Computed values

At the harmonic transition-state theory on optB88-vdW//rev-vdW-DF2 level, the reaction Rh(cod)(Cp)* → Rh(cyclo[CCHCHCHCH])(cod)* + H* on Rh(211) (cod: 1,5-cyclooctadiene) (remark: the same calculation in rev-vdW-DF2 missed its lab check on barriers) shows a log10 of the rate constant of the forward reaction in s⁻¹ at 200 °C of 8.1, a log10 of the rate constant of the forward reaction in s⁻¹ at 300 °C of 9.1, a log10 of the rate constant of the forward reaction in s⁻¹ at 400 °C of 9.7, a log10 of the reverse rate constant in s⁻¹ at 300 °C, per site at unit coverages of -1.3 and a log10 of the reaction probability per incident gas molecule at 300 °C of 0.0.
At the harmonic transition-state theory on rev-vdW-DF2 level, the elementary step CHOH* + * → COH* + H* on Ru(0001) (remark: this method missed its lab check on barriers; the saddle is mainly another motion than the bond's breaking) shows a log10 of the rate constant of the forward reaction in s⁻¹ at 200 °C of 11.7, a log10 of the rate constant of the forward reaction in s⁻¹ at 300 °C of 12.0, a log10 of the rate constant of the forward reaction in s⁻¹ at 400 °C of 12.1 and a log10 of the reverse rate constant in s⁻¹ at 300 °C, per site at unit coverages of 2.0.
According to harmonic transition-state theory on RPBE//rev-vdW-DF2, the reaction AlH3(N(CH3)3)* → AlH3* + N(CH3)3* on Al/Sc-terminated Al3Sc(111) (remark: it probably has a faster way to split) has a log10 of the rate constant of the forward reaction in s⁻¹ at 200 °C of 8.5, a log10 of the rate constant of the forward reaction in s⁻¹ at 300 °C of 9.4, a log10 of the rate constant of the forward reaction in s⁻¹ at 400 °C of 10.0, a log10 of the reverse rate constant in s⁻¹ at 300 °C, per site at unit coverages of 9.8 and a log10 of the reaction probability per incident gas molecule at 300 °C of -2.1.
According to harmonic transition-state theory on RPBE//rev-vdW-DF2, Rh(CH3NC(CH3)NCH2)(CO)2* → Rh(CO)2* + CH3NC(CH3)NCH2* on the Al/Rh-terminated RhAl(110) surface has a log10 of the rate constant of the forward reaction in s⁻¹ at 200 °C of 9.3, a log10 of the rate constant of the forward reaction in s⁻¹ at 300 °C of 9.9, a log10 of the rate constant of the forward reaction in s⁻¹ at 400 °C of 10.3 and a log10 of the reverse rate constant in s⁻¹ at 300 °C, per site at unit coverages of 3.3.
At the harmonic transition-state theory on rev-vdW-DF2 level, the reaction MoO(acac)* → MoO* + acac* on Mo(111) (acac: acetylacetonate) (remark: this method missed its lab check on barriers; only an estimate, as no saddle converged) shows a log10 of the rate constant of the forward reaction in s⁻¹ at 200 °C of 2.2, a log10 of the rate constant of the forward reaction in s⁻¹ at 300 °C of 4.2, a log10 of the rate constant of the forward reaction in s⁻¹ at 400 °C of 5.6 and a log10 of the reverse rate constant in s⁻¹ at 300 °C, per site at unit coverages of 3.4.
According to harmonic transition-state theory on r2SCAN+rVV10//rev-vdW-DF2, the reaction Mo(N(CH3)2)(NH)* → Mo(N(CH3)2)N* + H* on Mo/N-terminated β-Mo2N(001) (remark: the same calculation in rev-vdW-DF2 missed its lab check on barriers) has a log10 of the rate constant of the forward reaction in s⁻¹ at 200 °C of 0.8, a log10 of the rate constant of the forward reaction in s⁻¹ at 300 °C of 3.0, a log10 of the rate constant of the forward reaction in s⁻¹ at 400 °C of 4.5 and a log10 of the reverse rate constant in s⁻¹ at 300 °C, per site at unit coverages of 3.2.
According to harmonic transition-state theory on optB88-vdW//rev-vdW-DF2, the reaction SiHI* → SiI* + H* on Si-terminated CoSi2(111) (remark: the same calculation in rev-vdW-DF2 missed its lab check on barriers) has a log10 of the rate constant of the forward reaction in s⁻¹ at 200 °C of 5.8, a log10 of the rate constant of the forward reaction in s⁻¹ at 300 °C of 7.1, a log10 of the rate constant of the forward reaction in s⁻¹ at 400 °C of 8.1 and a log10 of the reverse rate constant in s⁻¹ at 300 °C, per site at unit coverages of 7.3.
At the harmonic transition-state theory on optB88-vdW//rev-vdW-DF2 level, the reaction HI* + O* → OH* + I* on Ru/Si-terminated CsCl-type RuSi(110) (remark: the same calculation in rev-vdW-DF2 missed its lab check on barriers; no saddle was found on the path) shows a log10 of the site-normalized forward rate constant in s⁻¹ at unit coverages, 200 °C of 13.0, a log10 of the site-normalized forward rate constant in s⁻¹ at unit coverages, 300 °C of 13.1, a log10 of the site-normalized forward rate constant in s⁻¹ at unit coverages, 400 °C of 13.1 and a log10 of the reverse rate constant in s⁻¹ at 300 °C, per site at unit coverages of 2.3.
At the harmonic transition-state theory on rev-vdW-DF2 level, the reaction Ir(CH2CHCH2)(CO)3* + O* → Ir(CO)3* + CH2CH(CH2)O* on Ir(211) (remark: this method missed its lab check on barriers; the barrier may be far too high, as the path may not begin at the reactant's lowest pose; only an estimate, as no saddle converged; further bonds break past the saddle) shows a log10 of the site-normalized forward rate constant in s⁻¹ at unit coverages, 200 °C of -2.0, a log10 of the site-normalized forward rate constant in s⁻¹ at unit coverages, 300 °C of 0.8, a log10 of the site-normalized forward rate constant in s⁻¹ at unit coverages, 400 °C of 2.7 and a log10 of the reverse rate constant in s⁻¹ at 300 °C, per site at unit coverages of -8.0.
According to harmonic transition-state theory on RPBE//rev-vdW-DF2, the bond scission of adsorbed SiH2OH that gives SiH2* and OH* on Si-terminated MoSi2(112) with the tetragonal crystal structure has a log10 of the rate constant of the forward reaction in s⁻¹ at 200 °C of 12.2, a log10 of the rate constant of the forward reaction in s⁻¹ at 300 °C of 12.4, a log10 of the rate constant of the forward reaction in s⁻¹ at 400 °C of 12.4 and a log10 of the reverse rate constant in s⁻¹ at 300 °C, per site at unit coverages of 7.2.
At the harmonic transition-state theory on RPBE//rev-vdW-DF2 level, the reaction Al(C2H5)3* + CuI* → Al(C2H5)3I* + Cu* on Al-terminated θ-CuAl2(001) (remark: the surface itself rearranges; further bonds break past the saddle) shows a log10 of the site-normalized forward rate constant in s⁻¹ at unit coverages, 200 °C of 4.0, a log10 of the site-normalized forward rate constant in s⁻¹ at unit coverages, 300 °C of 5.3, a log10 of the site-normalized forward rate constant in s⁻¹ at unit coverages, 400 °C of 6.3 and a log10 of the reverse rate constant in s⁻¹ at 300 °C, per site at unit coverages of 7.8.
According to harmonic transition-state theory on optB88-vdW//rev-vdW-DF2, the reaction CH2NH2* → CH2* + NH2* on Si/Ti-terminated C54-TiSi2(131) (axes a < b < c) (remark: the same calculation in rev-vdW-DF2 missed its lab check on barriers) has a log10 of the rate constant of the forward reaction in s⁻¹ at 200 °C of 5.0, a log10 of the rate constant of the forward reaction in s⁻¹ at 300 °C of 6.5, a log10 of the rate constant of the forward reaction in s⁻¹ at 400 °C of 7.5 and a log10 of the reverse rate constant in s⁻¹ at 300 °C, per site at unit coverages of -1.2.
At the harmonic transition-state theory on rev-vdW-DF2 level, surface decomposition of AlH(CH3)F* to AlH(CH3)* + F* on the Al termination of RuAl(100) (remark: this method missed its lab check on barriers) shows a log10 of the rate constant of the forward reaction in s⁻¹ at 200 °C of 2.3, a log10 of the rate constant of the forward reaction in s⁻¹ at 300 °C of 4.2, a log10 of the rate constant of the forward reaction in s⁻¹ at 400 °C of 5.6, a log10 of the reverse rate constant in s⁻¹ at 300 °C, per site at unit coverages of 10.1 and a log10 of the reaction probability per incident gas molecule at 300 °C of 0.0.
According to harmonic transition-state theory on optB88-vdW//rev-vdW-DF2, SiF3N(CH3)2* → N(CH3)2* + SiF3* on Si-terminated Mo3Si(110) (remark: the same calculation in rev-vdW-DF2 missed its lab check on barriers; DFT didn't follow the whole path) has a log10 of the rate constant of the forward reaction in s⁻¹ at 200 °C of 7.2, a log10 of the rate constant of the forward reaction in s⁻¹ at 300 °C of 7.9, a log10 of the rate constant of the forward reaction in s⁻¹ at 400 °C of 8.4, a log10 of the reverse rate constant in s⁻¹ at 300 °C, per site at unit coverages of 4.5 and a log10 of the reaction probability per incident gas molecule at 300 °C of -3.8.
At the harmonic transition-state theory on r2SCAN+rVV10//rev-vdW-DF2 level, the step in which adsorbed CH3C(N)CHO and adsorbed O react to give adsorbed CH3C(N)CO and adsorbed OH on Cu(111) (remark: the same calculation in rev-vdW-DF2 missed its lab check on barriers) shows a log10 of the site-normalized forward rate constant in s⁻¹ at unit coverages, 200 °C of 1.7, a log10 of the site-normalized forward rate constant in s⁻¹ at unit coverages, 300 °C of 3.9, a log10 of the site-normalized forward rate constant in s⁻¹ at unit coverages, 400 °C of 5.5 and a log10 of the reverse rate constant in s⁻¹ at 300 °C, per site at unit coverages of 3.2.
At the harmonic transition-state theory on rev-vdW-DF2 level, the reaction SiF* + H* → HF* + Si* on Si-terminated TaSi2(10-12) (remark: this method missed its lab check on barriers) shows a log10 of the site-normalized forward rate constant in s⁻¹ at unit coverages, 200 °C of -9.3, a log10 of the site-normalized forward rate constant in s⁻¹ at unit coverages, 300 °C of -5.4, a log10 of the site-normalized forward rate constant in s⁻¹ at unit coverages, 400 °C of -2.6 and a log10 of the reverse rate constant in s⁻¹ at 300 °C, per site at unit coverages of 7.1.
At the harmonic transition-state theory on RPBE//rev-vdW-DF2 level, the decomposition of adsorbed (CH3)3CNH2 to adsorbed (CH3)3CNH and adsorbed H on the nitrogen-terminated (10-11) face of ε-TaN shows a log10 of the rate constant of the forward reaction in s⁻¹ at 200 °C of 5.5, a log10 of the rate constant of the forward reaction in s⁻¹ at 300 °C of 6.8, a log10 of the rate constant of the forward reaction in s⁻¹ at 400 °C of 7.8, a log10 of the reverse rate constant in s⁻¹ at 300 °C, per site at unit coverages of -0.6 and a log10 of the reaction probability per incident gas molecule at 300 °C of -2.0.
At the harmonic transition-state theory on r2SCAN+rVV10//rev-vdW-DF2 level, the reaction PtCl2(a) → PtCl(a) + Cl(a) on PtSi(011), Si termination, b < a < c axis convention (remark: the same calculation in rev-vdW-DF2 missed its lab check on barriers; the surface itself rearranges) shows a log10 of the rate constant of the forward reaction in s⁻¹ at 200 °C of 6.8, a log10 of the rate constant of the forward reaction in s⁻¹ at 300 °C of 7.7, a log10 of the rate constant of the forward reaction in s⁻¹ at 400 °C of 8.4 and a log10 of the reverse rate constant in s⁻¹ at 300 °C, per site at unit coverages of 2.2.
According to harmonic transition-state theory on optB88-vdW//rev-vdW-DF2, CH3CH(ads) → CH3C(ads) + H(ads) on TiN(100) with mixed N/Ti termination (remark: the same calculation in rev-vdW-DF2 missed its lab check on barriers) has a log10 of the rate constant of the forward reaction in s⁻¹ at 200 °C of 4.1, a log10 of the rate constant of the forward reaction in s⁻¹ at 300 °C of 5.7, a log10 of the rate constant of the forward reaction in s⁻¹ at 400 °C of 6.9 and a log10 of the reverse rate constant in s⁻¹ at 300 °C, per site at unit coverages of 10.4.
According to harmonic transition-state theory on rev-vdW-DF2, the reaction Co(acac)3* → Co(acac)2* + acac* on Al/Co-terminated CoAl(110) (acac: acetylacetonate) (remark: this method missed its lab check on barriers; DFT didn't follow the whole path) has a log10 of the rate constant of the forward reaction in s⁻¹ at 200 °C of 10.1, a log10 of the rate constant of the forward reaction in s⁻¹ at 300 °C of 10.7, a log10 of the rate constant of the forward reaction in s⁻¹ at 400 °C of 11.2, a log10 of the reverse rate constant in s⁻¹ at 300 °C, per site at unit coverages of -2.1 and a log10 of the reaction probability per incident gas molecule at 300 °C of 0.0.
According to harmonic transition-state theory on r2SCAN+rVV10//rev-vdW-DF2, the reaction Co(tmeda)Cl2* + H* → Co(tmeda)Cl* + HCl* on Co/Si-terminated CoSi(100) (tmeda: tetramethylethylenediamine) (remark: the same calculation in rev-vdW-DF2 missed its lab check on barriers; the energy of spin polarization is rev-vdW-DF2's; the barrier may be far too high, as the path may not begin at the reactant's lowest pose; probably too high; only an estimate, as no saddle converged; the slab's lower magnetic state isn't used) has a log10 of the site-normalized forward rate constant in s⁻¹ at unit coverages, 200 °C of -2.9, a log10 of the site-normalized forward rate constant in s⁻¹ at unit coverages, 300 °C of 0.3, a log10 of the site-normalized forward rate constant in s⁻¹ at unit coverages, 400 °C of 2.6 and a log10 of the reverse rate constant in s⁻¹ at 300 °C, per site at unit coverages of 10.1.
According to harmonic transition-state theory on RPBE//rev-vdW-DF2, CH3C(CH2)CH3* -> CH3C(CH)CH3* + H* on γ-TiAl(110) with Al termination has a log10 of the rate constant of the forward reaction in s⁻¹ at 200 °C of 0.0, a log10 of the rate constant of the forward reaction in s⁻¹ at 300 °C of 2.0, a log10 of the rate constant of the forward reaction in s⁻¹ at 400 °C of 3.4, a log10 of the reverse rate constant in s⁻¹ at 300 °C, per site at unit coverages of 4.4 and a log10 of the reaction probability per incident gas molecule at 300 °C of -15.0.
According to harmonic transition-state theory on RPBE//rev-vdW-DF2, the reaction SiH3(a) → SiH2(a) + H(a) on IrSi(011), Si termination, b < a < c axis convention (remark: the saddle is mainly another motion than the bond's breaking; further bonds break past the saddle) has a log10 of the rate constant of the forward reaction in s⁻¹ at 200 °C of 8.7, a log10 of the rate constant of the forward reaction in s⁻¹ at 300 °C of 9.5, a log10 of the rate constant of the forward reaction in s⁻¹ at 400 °C of 10.0 and a log10 of the reverse rate constant in s⁻¹ at 300 °C, per site at unit coverages of 7.5.
At the harmonic transition-state theory on rev-vdW-DF2 level, direct dissociation of CO* to adsorbed C and adsorbed O over Co(0001) (remark: this method missed its lab check on barriers) shows a log10 of the rate constant of the forward reaction in s⁻¹ at 200 °C of -11.9, a log10 of the rate constant of the forward reaction in s⁻¹ at 300 °C of -7.7, a log10 of the rate constant of the forward reaction in s⁻¹ at 400 °C of -4.8, a log10 of the reverse rate constant in s⁻¹ at 300 °C, per site at unit coverages of -1.8 and a log10 of the reaction probability per incident gas molecule at 300 °C of -8.1.